GGA-PBEsol run on SnSi2Ge3 in Pmn2_1 (remark: doubtful: it includes the strain energy of another functional's geometry) finished: E_form = 0.0 eV/atom
LDA run on Li3As (lithium arsenide) in Pm-3m, (111) surface plane, slab thickness = 6.8 Å finished: electronic density of states near the Fermi level (within about 0.2 eV) = 0.388 states/eV per atom
SevenNet-l3i5 (machine-learned potential) run on perovskite KMgF3 in Pm-3m, neutral Li interstitial, 40-atom cell, from the pure elements finished: formation enthalpy = 0.5 eV
PW91 run on TiNbN2 in P-6m2, (11-20) surface plane, slab thickness = 4.4 Å finished: computed band gap = 0.0 eV
r²SCAN+rVV10 run on MoSTe in P6_3mc, atomically thin sheet, N = 3 layers finished: work function φ = 3.4 eV
HSE06@PBE run on LiF (lithium fluoride) in Fm-3m, (110) surface plane, slab thickness = 12.9 Å finished: computed smallest direct gap = 8.046 eV; vs measured: bulk LiF (Fm-3m): band gap 14.0 eV (approximate value)
r²SCAN+rVV10 run on TaVW2O11 in R3m finished: conduction-band effective mass = 0.89 m₀
GGA-PBE run on hcp platinum in P6_3/mmc, (10-10) surface plane, slab thickness = 9.6 Å finished: work function φ = 5.5 eV; vs measured: Pt (fcc (A1), Fm-3m): work function 5.3 eV (thermionic)
GGA-PBEsol run on PtSeTe in P3m1, Se_Pt[0] defect, periodic cell with 27 atoms (remark: doubtful: it relaxed to a cell whose proportions differ from the given one's by over 8%) finished: electronic density of states near the Fermi level (within about 0.4 eV) = 0.369 states/eV per atom
LDA run on LaP3O9 (lanthanum metaphosphate) in C222_1, V_O[0] defect (site 4 of 5), 26-atom simulation cell, with respect to the elemental phases (remark: doubtful: it includes the strain energy of another functional's geometry) finished: formation enthalpy = 4.8 eV
GGA-PBEsol run on GdS (gadolinium monosulfide) in Fm-3m, (110) surface plane, slab thickness = 9.8 Å (remark: not the ground state) finished: E_surf = 1.3 J m-2
GGA-PBEsol run on Ti2HfCN2 in Imm2, (010) surface plane, slab thickness = 6.5 Å finished: E_surf = 1.7 J m-2